Simulation summary

* tetragonal BaSr₄Au₂O₈ [I4/mmm], temperature: 300, carriers: electrons, doping: 19: r2SCAN best-to-worst-axis S²σ ratio at 300 K from AMSET, at the electron concentration that maximizes the best-axis S²σ 3.0, zT_max (n-type, 300 K, assumed κ_lat) 0.11, deformation potential constant E1 for electrons 1.3 eV, optical dielectric constant (AMSET input) 4.4, static dielectric constant used in AMSET 13.1, effective polar optical phonon energy ħω_po 39 meV